DFT results

- monoclinic VHf2NbC4 in C2/m, monoclinic: hybrid DFT (HSE06) (remark: doubtful: it includes the strain energy of another functional's geometry) E_f -0.8 eV atom⁻¹
- rhombohedral MoBiF6 in R-3, rhombohedral: WC me* 0.93 mₑ
- La3CuO6, (110) surface slab, about 10 Å thick (on the ordered crystal's own axes), with Se for the outermost O: hybrid DFT (HSE06) ionization potential (IP) 6.2 eV
- monoclinic Rh3Cu7(110) in C2/m, monoclinic, 3.5 Å film: HISS E_vac − EF 4.6 eV
- TaMn2Si in Fm-3m, neutral Si vacancy, 32-atom cell, from the pure elements: hybrid DFT (HSE06) (remark: doubtful: it includes the strain energy of another functional's geometry) formation energy 1.9 eV
- Sr2NF in Fd-3m: DFT (PBEsol) me* 0.34 mₑ
- rhombohedral La2PbTiO6 in R3, rhombohedral, P atom occupying an O lattice site (site 1 of 2), 1 in 24: HISS (remark: doubtful) calculated largest energy gap near the Fermi level 1.920 eV
- orthorhombic Sc2MnRh3(010) in Cmmm, orthorhombic, 6.6 Å film: DFT (r2SCAN) DOS within ~0.2 eV of EF 0.631 states/eV per atom, spin polarization near the Fermi level 7.92 %, largest local magnetic moment (spin contribution) 3.756 μ_B
- TaNb3Ru2 in Amm2: r²SCAN+D3(BJ)-ATM+SOC (remark: doubtful: the average over energy may be far from the value at the Fermi level itself, and can even change the other way) DOS within ~0.4 eV of EF 0.806 states/eV per atom
- rhombohedral Ti3VWC5 in R3m, rhombohedral, neutral C vacancy (site 1 of 5), 40-atom cell: DFT (r2SCAN) average nearest-neighbor outward relaxation at the defect site 0.108 angstrom, maximum change in position of a host atom 0.158 angstrom
- monoclinic Zn2Si2P3As in C2, monoclinic: hybrid DFT (HSE06) calculated largest energy gap near the Fermi level 1.917 eV, calculated gap between the highest occupied and lowest unoccupied levels 1.917 eV
- Ba2SrS3 in Immm: hybrid DFT (HSE06) volume per atom 31 Å³/atom
- trigonal HfZr2S6(11-20) in P-3m1, trigonal, 4.7 Å film: DFT (r2SCAN) γ_surf -0.1 J/m2
- Y3IrPd2Al3 in P-62m, (10-10) surface, 12.1 Å film: HISS (remark: doubtful: it includes the strain energy of another functional's geometry) γ_surf 1.4 J/m2
- monoclinic Y8C4Bi in C2/m, monoclinic, neutral C vacancy (site 2 of 2), 26-atom cell: DFT (r2SCAN) DOS within ~0.4 eV of EF 0.777 states/eV per atom
- Ti2Pd2AlSb in I-42d: DFT (r2SCAN) volume per atom 19 Å³/atom
- TaNb7AsP7 in P2, neutral As-on-P antisite (site 3 of 5), 32-atom cell, from the pure elements: DFT (PBEsol) formation energy 0.8 eV
- monoclinic MnGa2O4(110) in C2/m, monoclinic, 14.3 Å film: hybrid DFT (HSE06) (remark: not the ground state) calculated electronic band gap 2.4 eV
- tetragonal Ag4SSe in P4mm, tetragonal, Zn atom occupying an Ag lattice site, 1 in 16: hybrid DFT (HSE06) energy of substitution 0.8 eV
- orthorhombic CaAg2TeSe4(110) in Imma, orthorhombic, 5.7 Å film: DFT (PBEsol) γ_surf 0.3 J/m2
- orthorhombic InNiO3(001) in Pnma, orthorhombic, 5.1 Å film: DFT (PBEsol) largest local magnetic moment (spin contribution) 0.652 μ_B
- orthorhombic Sn2Cd6TeSSe6 in Amm2, orthorhombic: PET-OMAD-S (machine-learned potential) volume per atom 23 Å³/atom
- monoclinic Bi4Sb2Se4Te5 in Cm, monoclinic: TASK hole eff. mass (directional harmonic avg.) 0.246 mₑ
- InAuCuBi in P3m1: DFT (r2SCAN) DOS within ~0.2 eV of EF 0.321 states/eV per atom, average Fermi velocity 10.61 10⁵ m/s